We ran r2SCAN on HSE06 geometries on a substitutional titanium impurity at the gallium site in β-Ga2O3 (C2/m) (charge 0, spin 1/2, on the Ga site with 6 O at a mean 2.00 Å, about Cs symmetry, nucleus: Ti with 6 O at 1.96 to 2.14 Å, part of the defect and with the most spin) and found that its net spin on the atom (in its Voronoi cell) is 0.870 electrons.
When the gas-phase reaction Zn(C2H5)2 → ZnH(C2H5) + C2H4 is calculated with RPBE//PBE0-D3(BJ) (remark: the same calculation in ωB97M-V missed its lab check), the reaction enthalpy at 298 K is 84.4 kJ/mol.
We ran PBEsol on r2SCAN+rVV10 geometries on a free-standing (111) film of 6 cation layers cut from polar orthorhombic (Pca21) Hf0.5Zr0.5O2 (polar axis c, Hf and Zr in alternate planes, with 1 × (OH⁻ added on the positive face and H⁺ added on the negative face), doped with 1 Sr for Hf and 1 O vacancy per 45 Å² cell, dopants in the outermost cation layer at the polarization's negative face) (remark: not checked against measurements; includes a lasting rearrangement of the host) and found that its solution energy (taking up rock-salt SrO and giving off monoclinic HfO2) is -1.358 eV per Sr.
When a substitutional cadmium impurity at the boron site in zinc-blende BP (F-43m) is calculated with r²SCAN, the Bader charge of the Cd atom (defect charge +1) is 0.43 e, the Bader charge of the Cd atom (defect charge 0) is 0.41 e and the Bader charge of the Cd atom (defect charge -1) is 0.37 e.
We ran harmonic transition-state theory on optB88-vdW//rev-vdW-DF2 on the splitting of Al(C2H5)3* into Al(C2H5)2* and C2H5* on the aluminum-terminated (110) face of Al3Ta already carrying 5.7 adsorbed bromine atoms per square nanometer (cell cross-section 1.4 nm^2) (remark: the same calculation in rev-vdW-DF2 missed its lab check on clean surfaces' barriers; the barrier may be far too high, as the path may not begin at the reactant's lowest pose; the layer rearranges into a higher form than its reference, and a lower one may exist; any barrier to entering the layer is left out; only an estimate, as no saddle converged; may be too fast, as any rise to the separated fragments isn't counted) and found that its log10 of the reaction probability per collision from the gas (300 °C, if the layer doesn't block it) is 0.0.
When the gas-phase ligand exchange Ni(CH2CHCH2)Cp + Al(C2H5)3 → Ni(C2H5)Cp + Al(CH2CHCH2)(C2H5)2 is calculated with PBE0-D3(BJ)//ωB97X-D3(BJ) (remark: not checked against measurements; spin-contaminated), the transition-state enthalpy at 298 K (relative to the separated reactants, singlet path, step 1 of 2) is 20.8 kJ/mol.
When the gas-phase protolysis Ti(N(CH3)2)3Cp + N2H4 → Ti(N(CH3)2)3(NH2NH) + CpH is calculated with transition-state theory with Eckart tunneling on PBE0-D3(BJ)//ωB97X-D3(BJ) (remark: the same calculation in ωB97M-V missed its lab check on rates; part of the path wasn't followed, so the barrier may be higher), the log10 of the rate constant in cm³ molecule⁻¹ s⁻¹ (100 °C, high-pressure limit) is -23.4, the log10 of the rate constant in cm³ molecule⁻¹ s⁻¹ (200 °C, high-pressure limit) is -21.6, the log10 of the rate constant in cm³ molecule⁻¹ s⁻¹ (300 °C, high-pressure limit) is -20.4 and the log10 of the rate constant in cm³ molecule⁻¹ s⁻¹ (400 °C, high-pressure limit) is -19.6.
We ran r2SCAN on HSE06 geometries on antisite silicon on the hafnium sublattice next to a substitutional fluorine impurity at the oxygen site in zircon-type HfSiO4 (charge 0, spin 1/2, about C1 symmetry, nucleus: O with 2 Si at 1.67 to 1.75 Å and 1 Hf at 2.25 Å, 1.75 Å from the atom with the most spin) and found that its quadrupole coupling eQVzz/h of ¹⁷O is 4.28 MHz and its net spin on the atom (in its Voronoi cell) is 0.031 electrons.
When disorder due to antisite defects in TiSi (Pnma) (chemical long-range order 0.90 (1 ordered, 0 random), spin-polarized from a ferromagnetic start) is calculated with LDA on PBEsol geometries (remark: relaxed without spin), the density of states at the Fermi level is 0.50 states/(eV atom) and the energy above the perfect crystal is 0.145 eV/atom.
We ran PBEsol on HSE06 geometries on a substitutional chromium impurity at the boron site in c-BN (charge 0, spin 3/2, about C2v symmetry, nucleus: N with 3 B at 1.53 Å and 1 Cr at 1.82 Å, 1.82 Å from the atom with the most spin, mean of 2 alike) and found that its isotropic ¹⁴N hyperfine coupling a is -3.14 MHz, its axial ¹⁴N hyperfine coupling b (A∥ = a + 2b) is -0.63 MHz, its quadrupole coupling eQVzz/h of ¹⁴N is -0.82 MHz and its net spin on the atom (in its Voronoi cell) is 0.020 electrons.
When a single Pb adatom on bare AlN(10-10) is calculated with PBEsol (remark: the same calculation in r2SCAN+rVV10 missed its lab check on metal adatoms), the adsorption energy from the free atom (negative if bound) is -2.749 eV.
We ran r²SCAN on H_i at the 90° C-core Shockley partial in SiC (F-43m) (Burgers vector 1/6⟨112⟩, line along ⟨110⟩, glide plane (111), core structure: glide set, with the double-period reconstruction, one defect per 12.3 Å of line) and found that its distance from H to its nearest atom (in the bulk, charge +1) is 1.11 Å and its Löwdin charge of H (in the bulk, charge +1) is 0.27 e.
When the surface reaction H2O2* → OOH* + H* over Rh(111) in the presence of 1.9 adsorbed acac groups per nm² (1.57 nm² cell, acac: acetylacetonate) is calculated with r2SCAN+rVV10//rev-vdW-DF2 (remark: the same calculation in rev-vdW-DF2 missed its lab check on clean surfaces' barriers; any barrier to entering the layer is left out; only an estimate, as no saddle converged; the slab's lower magnetic state isn't used; a reactant or product has no intact minimum; further bonds break past the saddle), the energy of the transition state relative to the gas-phase reactant is -0.43 eV.
We ran r²SCAN on Si on Zr's site in amorphous Zr41Si11N48 (mean over sites) (remark: not checked against measurements; a learned potential made the glass; sites were chosen for an easy hop of the host's atom) and found that its barrier to hop into a neighbouring Zr vacancy is 1.60 eV.
When amorphous Ru24Ta36N40 (melt-quenched) is calculated with r2SCAN on PBEsol geometries (remark: not fully relaxed; a learned potential made the glass), the density of states at the Fermi level is 0.36 states/(eV atom).
We ran r2SCAN+rVV10//rev-vdW-DF2 on the reaction Mo((CH3)3CN)2Cl2* → Mo(CH3C(CH2)(CH3)N)((CH3)3CN)Cl2* + H* on Mo(110) precovered with 3.4 C2H5 per nm² (cell cross-section 1.75 nm^2) (remark: the same calculation in rev-vdW-DF2 missed its lab check on clean surfaces' barriers; it may split as it lands) and found that its activation barrier from the adsorbed reactant is 0.53 eV.